With r²SCAN, we obtain for Zn$_4$MgCa$_3$ (P4/mmm, #123) an electronic DOS at the Fermi energy of 0.52 per eV per atom.